the gas-phase reaction Cr(C2H4)(CO)5 → Cr(C2H4)(CO)4 + CO by PBE0-D3(BJ) => Cr-C distance to the leaving ligand in the reactant 1.887 Å, total Wiberg-Mayer bond order to the leaving ligand 0.79, relaxed force constant of the bond that breaks 230 N/m, Bader charge on the leaving ligand in the reactant -0.22 e, electronic dissociation energy to unrelaxed fragments 177 kJ/mol